Simulation summary

ScGa2YN4 (Pmm2); PET-OMat-S (machine-learned potential) (remark: without LO-TO splitting); highest-frequency Γ mode without LO–TO splitting 616 cm⁻¹